DFT results

* reaction HCl* → Cl* + H* on Ni-terminated δ-Ni2Si(100) (axes b < a < c) precovered with 3.8 SiCl per nm², 1.05 nm² cell: r2SCAN+rVV10//rev-vdW-DF2 (remark: the same calculation in rev-vdW-DF2 missed its lab check on clean surfaces' barriers; the clean surface's value is doubtful) change in apparent activation energy relative to the clean surface, both measured from the gas phase -0.18 eV
* reaction Ru(tmm)(CO)3* → Ru(CH2C(CH)CH2)(CO)3* + H* on Al-terminated RuAl(100) precovered with 14.9 Al per nm², 1.61 nm² cell, tmm: trimethylenemethane: optB88-vdW//rev-vdW-DF2 (remark: the same calculation in rev-vdW-DF2 missed its lab check on clean surfaces' barriers; the surface itself rearranges; the layer is metastable; a lower path, on which other bonds change too, may exist; it binds differently on the clean surface) change in apparent activation energy relative to the clean surface, both measured from the gas phase 0.07 eV
* reaction SiCl4* → SiCl3* + Cl* on Si-terminated C54-TiSi2(111) precovered with 3.3 (Cp) per nm², 1.82 nm² cell: r2SCAN+rVV10//rev-vdW-DF2 (remark: the same calculation in rev-vdW-DF2 missed its lab check on clean surfaces' barriers; the clean surface's cell may differ in width) change in apparent activation energy relative to the clean surface, both measured from the gas phase 0.64 eV
* Si2H6* → SiH3SiH2* + H* on I-precovered, Si-terminated Mo3Si(110) (5.9 I/nm²), 1.35 nm² cell: r2SCAN+rVV10//rev-vdW-DF2 (remark: the same calculation in rev-vdW-DF2 missed its lab check on clean surfaces' barriers; getting through the layer probably has a higher barrier; it binds differently on the clean surface) change in apparent activation energy relative to the clean surface, both measured from the gas phase 1.58 eV
* AlH(CH3)2* dissociation to Al(CH3)2* + H* on the Al/Sc termination of Al3Sc(111), Cp-precovered at 3.0 nm⁻², 2.03 nm² cell: optB88-vdW//rev-vdW-DF2 (remark: the same calculation in rev-vdW-DF2 missed its lab check on clean surfaces' barriers; the surface itself rearranges; may include a further rebuilding of the surface; the clean surface was searched harder than the layer; the clean surface's cell may differ in width) change in apparent activation energy relative to the clean surface, both measured from the gas phase 0.34 eV
* the reaction H2O* → OH* + H* on Ru(10-15) precovered with 0.6 cymene per nm², 1.69 nm² cell, cymene: p-cymene: RPBE//rev-vdW-DF2 (remark: the search may have missed a lower arrangement of the layer; the clean surface's cell may differ in width) change in apparent activation energy relative to the clean surface, both measured from the gas phase 0.34 eV
* reaction chd* → cyclo[CH2CHCHCHCHCH]* + H* on Rh(111) precovered with 11.9 H per nm², 1.01 nm² cell, chd: 1,3-cyclohexadiene: rev-vdW-DF2 (remark: this method missed its lab check on clean surfaces' barriers; the clean surface's value is doubtful) change in apparent activation energy relative to the clean surface, both measured from the gas phase 0.66 eV
* the reaction NH3* → NH2* + H* on Ir(211) precovered with 1.6 acac per nm², 1.82 nm² cell, acac: acetylacetonate: RPBE//rev-vdW-DF2 (remark: the layer has a lower arrangement that the search missed; counts from the reactant's rearranged layer; the search may have missed a lower arrangement of the layer; the clean surface's cell may differ in width) change in apparent activation energy relative to the clean surface, both measured from the gas phase 0.25 eV
* the reaction SiH3Cl* → SiH2Cl* + H* on Co/Si-terminated CoSi(100) precovered with 3.2 Me-amd per nm², 1.56 nm² cell, Me-amd: N,N'-dimethylacetamidinate: RPBE//rev-vdW-DF2 (remark: the layer has a lower arrangement that the search missed; the surface itself rearranges; the layer rearranges into a higher form than its reference, and a lower one may exist; the clean surface's cell may differ in width) change in apparent activation energy relative to the clean surface, both measured from the gas phase 1.44 eV
* the reaction SiCl4* → SiCl3* + Cl* on Si-terminated tetragonal WSi2(112) precovered with 4.8 Cl per nm², 1.24 nm² cell: r2SCAN+rVV10//rev-vdW-DF2 (remark: the same calculation in rev-vdW-DF2 missed its lab check on clean surfaces' barriers; the barrier may be too high, as the path starts above the reactants' lowest state; the surface itself rearranges; the layer rearranges into a higher form than its reference, and a lower one may exist; the clean surface's value is doubtful) change in apparent activation energy relative to the clean surface, both measured from the gas phase 1.45 eV
* fragmentation of surface-bound CH2C(CH2)NCHC into surface-bound CH2C(CH2)N and CHC on silicon-terminated NiSi2(111) with 15.6 predeposited silicon atoms per square nanometer, 1.15 nm² cell: r2SCAN+rVV10//rev-vdW-DF2 (remark: the same calculation in rev-vdW-DF2 missed its lab check on clean surfaces' barriers; the barrier may be too high, as the path starts above the reactants' lowest state; the surface itself rearranges) change in apparent activation energy relative to the clean surface, both measured from the gas phase 0.70 eV
* reaction SiCH3* → CH3* + Si* on Si-terminated TaSi2(10-12) precovered with 11.8 Si per nm², 1.53 nm² cell: RPBE//rev-vdW-DF2 (remark: the barrier may be too high, as the path starts above the reactants' lowest state) change in apparent activation energy relative to the clean surface, both measured from the gas phase 0.71 eV
* the reaction TiCpCl3* → TiCl3* + (Cp)* on Al-terminated Al3Ti(110) precovered with 7.1 CH3 per nm², 1.4 nm² cell: r2SCAN+rVV10//rev-vdW-DF2 (remark: the same calculation in rev-vdW-DF2 missed its lab check on clean surfaces' barriers; the layer has a lower arrangement that the search missed; the program warned about an electronic state; the layer rearranges into a lower form than its reference; the search may have missed a lower arrangement of the layer; the layer is metastable; only an estimate, as no saddle converged; it binds differently on the clean surface; the clean surface's value is doubtful) change in apparent activation energy relative to the clean surface, both measured from the gas phase 3.39 eV
* reaction Co(tmeda)Cl2* → CoCl2* + tmeda* on Si-terminated CoSi2(111) precovered with 2.7 N(CH3)2 per nm², 1.49 nm² cell, tmeda: tetramethylethylenediamine: RPBE//rev-vdW-DF2 (remark: the clean surface was searched harder than the layer; DFT didn't follow the whole path; it binds differently on the clean surface; further bonds break past the saddle; the top lies below the separated reactants or products) change in apparent activation energy relative to the clean surface, both measured from the gas phase 0.68 eV
* dissociation SiH3Cl* → SiH2Cl* + H* on the mixed Ru/Si-terminated RuSi(110) surface (CsCl structure) precovered with 2.1 tmm per nm², 0.97 nm² cell, tmm: trimethylenemethane: rev-vdW-DF2 (remark: this method missed its lab check on clean surfaces' barriers; the clean surface's value is doubtful) change in apparent activation energy relative to the clean surface, both measured from the gas phase -0.10 eV
* SiH3Cl* → SiH2Cl* + H* on the Si-terminated NbSi2(10-12) surface with 3.9 N(CH3)2/nm² preadsorbed, 1.53 nm² cell: r2SCAN+rVV10//rev-vdW-DF2 (remark: the same calculation in rev-vdW-DF2 missed its lab check on clean surfaces' barriers; the layer rearranges into a higher form than its reference, and a lower one may exist; it binds differently on the clean surface) change in apparent activation energy relative to the clean surface, both measured from the gas phase 0.85 eV
* AlCl3* → AlCl2* + Cl* on NiAl(110) (Al/Ni-terminated) with 2.4 nm⁻² of preadsorbed acetylacetonate, 1.64 nm² cell, acac: acetylacetonate: rev-vdW-DF2 (remark: this method missed its lab check on clean surfaces' barriers; the saddle has no imaginary mode on a rigid slab; the clean surface's cell may differ in width) change in apparent activation energy relative to the clean surface, both measured from the gas phase -0.22 eV
* reaction Cu(hfac)(vtms)* + H* → Cu(vtms)* + Hhfac* on Al-terminated θ-CuAl2(001) precovered with 13.7 H per nm², 1.83 nm² cell, Hhfac: hexafluoroacetylacetone (enol), hfac: hexafluoroacetylacetonate, vtms: vinyltrimethylsilane, SiC5H12: RPBE//rev-vdW-DF2 (remark: the surface itself rearranges; the layer rearranges into a higher form than its reference, and a lower one may exist; may include a further rebuilding of the surface; it binds differently on the clean surface; the clean surface's cell may differ in width; the clean surface's value is doubtful) change in apparent activation energy relative to the clean surface, both measured from the gas phase 2.13 eV
* Mo(N(CH3)2)4* ⟶ Mo(N(CH3)2)3* + N(CH3)2* over Mo(110) with preadsorbed Si at 11.4 atoms nm⁻², 1.75 nm² cell: rev-vdW-DF2 (remark: this method missed its lab check on clean surfaces' barriers; the surface itself rearranges; DFT didn't follow the whole path; it binds differently on the clean surface) change in apparent activation energy relative to the clean surface, both measured from the gas phase 2.76 eV
* reaction Ni(acac)2* → Ni(CH3C(O)CHC(CH2)O)(acac)* + H* on Ni/Si-terminated NiSi(111) precovered with 7.8 Ni per nm², 1.54 nm² cell, acac: acetylacetonate: rev-vdW-DF2 (remark: this method missed its lab check on clean surfaces' barriers; it binds differently on the clean surface) change in apparent activation energy relative to the clean surface, both measured from the gas phase 0.12 eV
* reaction Pt(CH3)3(Cp)* → Pt(CH3)3* + (Cp)* on Si-terminated PtSi(011) (axes b < a < c) precovered with 5.7 Cl per nm², 1.58 nm² cell: RPBE//rev-vdW-DF2 (remark: the surface itself rearranges; the layer rearranges into a higher form than its reference, and a lower one may exist; the clean surface's value is doubtful; DFT didn't follow the whole path; it binds differently on the clean surface) change in apparent activation energy relative to the clean surface, both measured from the gas phase 1.46 eV
* the reaction AlH(CH3)2* → AlH(CH3)* + CH3* on Al/Ir-terminated IrAl(110) precovered with 2.9 PF3 per nm², 1.02 nm² cell: r2SCAN+rVV10//rev-vdW-DF2 (remark: the same calculation in rev-vdW-DF2 missed its lab check on clean surfaces' barriers; the layer rearranges into a higher form than its reference, and a lower one may exist; the clean surface was searched harder than the layer) change in apparent activation energy relative to the clean surface, both measured from the gas phase 0.21 eV
* the reaction IrCl3* + Si* → IrCl2* + SiCl* on Si-terminated IrSi(011) (axes b < a < c) precovered with 7.6 Si per nm², 1.57 nm² cell: optB88-vdW//rev-vdW-DF2 (remark: the same calculation in rev-vdW-DF2 missed its lab check on clean surfaces' barriers; the surface itself rearranges; the clean surface was searched harder than the layer; the clean surface's value is doubtful) change in apparent activation energy relative to the clean surface, both measured from the gas phase -0.79 eV
* fragmentation of surface-bound Al(C2H5)3 into surface-bound Al(C2H5)2 and C2H5 on aluminum-terminated Al3Ta(110) with 17.2 predeposited aluminum atoms per square nanometer, 1.4 nm² cell: optB88-vdW//rev-vdW-DF2 (remark: the same calculation in rev-vdW-DF2 missed its lab check on clean surfaces' barriers; the surface itself rearranges; the clean surface's value is doubtful) change in apparent activation energy relative to the clean surface, both measured from the gas phase 0.43 eV